First-principles data

Crystal	Symmetry	Case	Method	Remark	ω_max(Γ) [1/cm]
Ga₃InP₃Sb	P3m1, trigonal	at p = 2 GPa	SOGGA	without LO-TO splitting	378
Pb₂PtCaO₆	Cmmm, orthorhombic	uniaxial strain ε = +3% along [100]	MACE-MPA-0 (machine-learned potential)	without LO-TO splitting	525
ZrSnGe₂O₇	C2, monoclinic	-	PBEsol	without LO-TO splitting	850
SnPb₂S₂Te	P3̄m1, trigonal	at p = 2 GPa	PBEsol	without LO-TO splitting	225
CaAl2S4	R-3m	-	rVV10	without LO-TO splitting	567
Mo₂NbTa	Pm, monoclinic	-	PET-OMat-S (machine-learned potential)	without LO-TO splitting	233
ZnBiTe	Pmn21	on the lattice of NiBiTe	SevenNet-0 (machine-learned potential)	without LO-TO splitting	203
chalcopyrite zinc tin nitride	I4̄2d, tetragonal	at p = 2.5 GPa	HSE06	without LO-TO splitting	698
TiCs₂F₄Cl₂	C2/m, monoclinic	ε_biax = +1.6% in the (001) plane, all other strains zero	PBEsol	without LO-TO splitting	583
Ag₃PO₄ (silver phosphate)	P3̄m1, trigonal	uniaxial [112̄0] strain of +1%, laterally clamped	HSE06	without LO-TO splitting	1024
TiGe	P4/mmm	-	PBEsol	without LO-TO splitting	284
Tl₂Fr₂I₃Br	Pm, monoclinic	uniaxial strain ε = -2% along [001]	PBEsol	without LO-TO splitting	73
Ag₄CuZn	C2/m, monoclinic	-	PET-MAD-S 1.6 (machine-learned potential)	without LO-TO splitting	183
NbMoIr2Al4	P-4m2	-	PET-OMat-S (machine-learned potential)	without LO-TO splitting	380
CdPb₄S₅	R3̄m, rhombohedral	-	revPBE0	without LO-TO splitting	245
CaP₂	P2₁/m, monoclinic	-	PBEsol	without LO-TO splitting	418
PbAs₂Te₄	R3̄m, rhombohedral	-	r2SCAN+rVV10	without LO-TO splitting	192
Ga₂InP₃	I4̄m2, tetragonal	-	GAM	without LO-TO splitting	355
InAuTi	F4̄3m, cubic	-	WC	without LO-TO splitting	194
Sc₃MgC	Pm3̄m, cubic	-	vdW-DF-cx	without LO-TO splitting	365
BaTiIrGa	F-43m	-	SevenNet-l3i5 (machine-learned potential)	without LO-TO splitting	214
Hf₂S₂SeTe	P3m1, trigonal	-	rVV10	without LO-TO splitting	299
CdZn3Te4	R3m	+1.5% uniaxial strain along [11-20]	r²SCAN	without LO-TO splitting	191
Be₂SSe	I4̄2d, tetragonal	at p = 16 GPa	r²SCAN	without LO-TO splitting	731
Zn₅CdS₄Se₂	P3m1, trigonal	-	PET-MAD-S 1.6 (machine-learned potential)	without LO-TO splitting	344
PbHgSn2Se4	Pmmm	-	MACE-MPA-0 (machine-learned potential)	without LO-TO splitting	132
RbVBr6	C2/m	-	r²SCAN	without LO-TO splitting	241
TiRuCoGa	F-43m	-	HSE06	without LO-TO splitting	274
MnSbO₂I	P2₁/m, monoclinic	-	PBEsol	not the ground state; without LO-TO splitting	529
In₂PSb	P3m1, trigonal	-	MACE-MPA-0 (machine-learned potential)	without LO-TO splitting	314
TlHPbF₆	P1, triclinic	-	PBEsol	without LO-TO splitting	1556
Cs2PoI6	I4/m	+4.5% biaxial strain in the (001) plane	r²SCAN	without LO-TO splitting	137